Simulation summary

With r²SCAN, we obtain for orthorhombic W$_3$V$_2$Ta [Cmmm] a DOS within ~0.2 eV of E$_F$ of 0.771 states/eV per atom.
Calculations on monoclinic Al$_7$Co [P2/m] (+3% biaxial (001) strain at constant perpendicular cell length) with GGA-PBEsol yield a DOS within ~0.2 eV of E$_F$ of 0.496 states/eV per atom, a strain energy of 16.76 meV atom⁻¹ and an average in-plane stress (σ$_{xx}$ + σ$_{yy}$)/2 (tensile > 0) of 5.704 GPa.
With RPBE, we obtain for antiperovskite InSc$_3$C (remark: doubtful) a DOS within ~0.2 eV of E$_F$ of 0.154 states/eV per atom.
With GGA-PBE, we obtain for L21 SnCuNi$_2$ (uniaxially strained by -2.4% along [111]) a DOS within ~0.2 eV of E$_F$ of 0.555 states/eV per atom, a mean Fermi speed of 6.089 10⁵ m/s, a strain energy of 5.956 meV atom⁻¹ and a uniaxial stress σ (positive in tension) of -6.114 GPa.
Calculations on orthorhombic MoWGe$_2$Si$_2$ [Amm2] with GGA-PBEsol (remark: doubtful) yield a DOS within ~0.2 eV of E$_F$ of 0.154 states/eV per atom.
With GGA-PBEsol, we obtain for an ultrathin sheet of TiHf$_2$Se$_3$Te$_3$ (+0.5% in-plane biaxial strain) a DOS within ~0.2 eV of E$_F$ of 0.253 states/eV per atom.
Calculations on tetragonal Pb$_3$NiP$_4$ [I$\bar{4}$2m] (+2% biaxial (100) strain at constant perpendicular cell length) with DFT-LDA yield a DOS within ~0.2 eV of E$_F$ of 0.213 states/eV per atom, a strain energy of 8.249 meV atom⁻¹ and an average in-plane stress (σ$_{xx}$ + σ$_{yy}$)/2 (tensile > 0) of 2.680 GPa.
Calculations on Rh3Si2Se2 [R-3m] with r²SCAN yield a DOS within ~0.2 eV of E$_F$ of 0.415 states/eV per atom, a Hill shear modulus of 65.37 GPa, a polycrystalline Young's modulus (Hill) of 168.6 GPa, an elastic constant C$_{11}$ of 216.6 GPa, an elastic constant C$_{12}$ of 81.83 GPa and an elastic constant C$_{13}$ of 86.36 GPa.
Calculations on trigonal BiAuS$_2$ [P3m1] (lattice fixed to that of AuBiSe$_2$) with revPBE+D3(BJ) yield a DOS within ~0.2 eV of E$_F$ of 0.273 states/eV per atom and a mean Fermi speed of 5.077 10⁵ m/s.
Calculations on trigonal NbTaN$_2$ [P3m1] with r²SCAN yield a DOS within ~0.2 eV of E$_F$ of 0.224 states/eV per atom and a mean Fermi speed of 3.326 10⁵ m/s.
Calculations on tetragonal Au$_3$In$_3$N$_2$Bi$_2$ [P4mm] with GGA-PBEsol yield a DOS within ~0.2 eV of E$_F$ of 0.428 states/eV per atom.
With GGA-PBE, we obtain for an ultrathin sheet of ZrTe$_2$ (zirconium(IV) telluride) (-0.75% in-plane biaxial strain) a DOS within ~0.2 eV of E$_F$ of 0.348 states/eV per atom.
Calculations on tetragonal LaB$_2$C$_2$ [P4/mbm] (+2% biaxial (001) strain at constant perpendicular cell length) with GGA-PBEsol yield a DOS within ~0.2 eV of E$_F$ of 0.215 states/eV per atom.
With LDA (VWN), we obtain for hexagonal NbFeTe$_2$Se$_2$ [P$\bar{6}$m2] a DOS within ~0.2 eV of E$_F$ of 0.936 states/eV per atom, a spin polarization near E$_F$ of -12.99 % and a maximum atom-resolved spin moment of 1.858 Bohr magnetons.
With PBE+D4, we obtain for K2HgAs [P63/mmc] a DOS within ~0.2 eV of E$_F$ of 0.668 states/eV per atom.
With r²SCAN, we obtain for an ultrathin sheet of TiOCl (titanium(III) oxide chloride) a DOS within ~0.2 eV of E$_F$ of 0.534 states/eV per atom.
With GGA-PBEsol, we obtain for γ-TiCu [P4/nmm] (+0.75% biaxial strain in the (001) plane) a DOS within ~0.2 eV of E$_F$ of 0.605 states/eV per atom, a mean Fermi speed of 3.847 10⁵ m/s, a strain energy of 0.507 meV atom⁻¹ and an average in-plane stress (σ$_{xx}$ + σ$_{yy}$)/2 (tensile > 0) of 1.336 GPa.
With GGA-PBE, we obtain for orthorhombic PdPt$_3$Fe$_4$ [Cmmm] ((010) in-plane biaxial strain of +1%) a DOS within ~0.2 eV of E$_F$ of 0.674 states/eV per atom, a spin polarization near E$_F$ of -46.41 %, a maximum atom-resolved spin moment of 2.962 Bohr magnetons, a strain energy of 3.237 meV atom⁻¹ and an average in-plane stress (σ$_{xx}$ + σ$_{yy}$)/2 (tensile > 0) of 3.901 GPa.
Calculations on tetragonal TaW$_4$N$_5$ [I4/m] (pressure: 3 GPa) with GGA-PBE yield a DOS within ~0.2 eV of E$_F$ of 0.405 states/eV per atom.
Experimentally, unstrained ZrN (NaCl type, Fm-3m) has a shear modulus of 159 GPa. Experimentally, unstrained ZrN (fcc, Fm-3m) has a Young's modulus of 510 GPa. With GGA-PBEsol, we obtain for cubic ZrN (zirconium(III) nitride) [Fm$\bar{3}$m] (lattice fixed to that of TiN) a DOS within ~0.2 eV of E$_F$ of 0.255 states/eV per atom, a mean Fermi speed of 12.35 10⁵ m/s, a Hill shear modulus of 257.5 GPa, a polycrystalline Young's modulus (Hill) of 685.2 GPa, an elastic constant C$_{11}$ of 1521 GPa and an elastic constant C$_{12}$ of 249.7 GPa.
As measured, unstrained Mn3GaN (cubic, Pm-3m) has an ordered moment of 2.34 μB (for Mn, 4.2 K). Calculations on cubic Mn$_3$GaN (manganese gallium nitride) [Pm$\bar{3}$m] ((001) in-plane biaxial strain of -0.8%) with GGA-PBEsol yield a DOS within ~0.2 eV of E$_F$ of 0.658 states/eV per atom, a spin polarization near E$_F$ of -27.07 %, a maximum atom-resolved spin moment of 0.989 Bohr magnetons, a strain energy of 2.488 meV atom⁻¹ and an average in-plane stress (σ$_{xx}$ + σ$_{yy}$)/2 (tensile > 0) of -4.840 GPa.
With GGA-PBE, we obtain for hexagonal PtAg [P$\bar{6}$m2] (lattice fixed to that of AgAl) a DOS within ~0.2 eV of E$_F$ of 0.474 states/eV per atom and a mean Fermi speed of 6.463 10⁵ m/s.
Calculations on rhombohedral SnGe [R$\bar{3}$m] ((0001) in-plane biaxial strain of +3%) with GGA-PBEsol (remark: doubtful: the k-mesh, or the interpolation on it, may be too coarse) yield a DOS within ~0.2 eV of E$_F$ of 0.072 states/eV per atom.
Calculations on AlIn2GaN2As2 [P2] (-0.8% uniaxial strain along [010]) with GGA-PBE yield a DOS within ~0.2 eV of E$_F$ of 0.142 states/eV per atom, a strain energy of 0.146 meV atom⁻¹ and a uniaxial stress σ (positive in tension) of -0.415 GPa.
Calculations on CsCl-type ZrPt with WC yield a DOS within ~0.2 eV of E$_F$ of 0.985 states/eV per atom and a mean Fermi speed of 5.719 10⁵ m/s.
Calculations on B2 NiMn [Pm-3m] (-3% uniaxial strain along [111]) with revPBE yield a DOS within ~0.2 eV of E$_F$ of 0.742 states/eV per atom, a mean Fermi speed of 3.604 10⁵ m/s, a spin polarization near E$_F$ of -55.13 %, a maximum atom-resolved spin moment of 3.570 Bohr magnetons, a strain energy of 9.717 meV atom⁻¹ and a uniaxial stress σ (positive in tension) of -8.264 GPa.
With PW91, we obtain for tetragonal Pb$_2$Fe$_2$LaCe [P4mm] (remark: doubtful) a DOS within ~0.2 eV of E$_F$ of 1.811 states/eV per atom, a spin polarization near E$_F$ of -49.57 % and a maximum atom-resolved spin moment of 1.875 Bohr magnetons.
With DFT-LDA, we obtain for hexagonal SnPbP$_2$ [P$\bar{6}$m2] (remark: doubtful) a DOS within ~0.2 eV of E$_F$ of 0.211 states/eV per atom.
Calculations on Ca2FeTaO6 [P4/mmm] (on the lattice of Pb2FeTaO6) with GGA-PBE yield a DOS within ~0.2 eV of E$_F$ of 0.293 states/eV per atom, a spin polarization near E$_F$ of -45.67 % and a maximum atom-resolved spin moment of 3.272 Bohr magnetons.
With WC, we obtain for PbTe [Pm-3m] a DOS within ~0.2 eV of E$_F$ of 0.608 states/eV per atom and a mean Fermi speed of 6.106 10⁵ m/s.
With GGA-PBEsol, we obtain for ZrRuSi [P-62m] a DOS within ~0.2 eV of E$_F$ of 0.439 states/eV per atom.
With AM05, we obtain for MnFe3Ni4 [P2/m] a DOS within ~0.2 eV of E$_F$ of 0.963 states/eV per atom, a spin polarization near E$_F$ of 15.85 % and a maximum atom-resolved spin moment of 2.464 Bohr magnetons.